DFT results

r2SCAN on HSE06 geometries predicts that a complex of an interstitial carbon atom and an interstitial carbon atom in Si-I (charge -1, spin 1/2, about Cs symmetry, nucleus: Si with 2 C at 1.78 to 1.86 Å and 3 Si at 2.32 to 2.48 Å, 1.86 Å from the atom with the most spin, mean of 2 alike) (remark: the isotropic part lacks core polarization) has a ²⁹Si Fermi contact term of 26.9 MHz and an anisotropic part b of the silicon-29 hyperfine interaction (where A∥ = a + 2b) of -0.95 MHz.
PBEsol on HSE06 geometries predicts that a carbon divacancy in 4H-SiC (4H polytype, charge +1, spin 1/2, on the hexagonal site of C and the quasi-cubic site of C, about Cs symmetry, nucleus: Si with 4 C at 1.88 to 1.90 Å, 3.05 Å from the atom with the most spin, mean of 2 alike) (remark: the isotropic part lacks core polarization) has a ²⁹Si Fermi contact term of -19.8 MHz and an anisotropic part b of the silicon-29 hyperfine interaction (where A∥ = a + 2b) of -2.36 MHz.
HSE06 hybrid DFT predicts that Ge on N's site in β-Si3N4 [P63/m] (charge +2, spin 1/2, on the N site with 3 Si at a mean 1.73 Å, about C1 symmetry, nucleus: Si with 3 N at 1.68 to 1.70 Å and 1 Ge at 2.35 Å, 2.35 Å from the atom with the most spin) (remark: this charge is never the stable one; the isotropic part lacks core polarization) has a ²⁹Si Fermi contact term of -58.5 MHz and an anisotropic part b of the silicon-29 hyperfine interaction (where A∥ = a + 2b) of -17.9 MHz.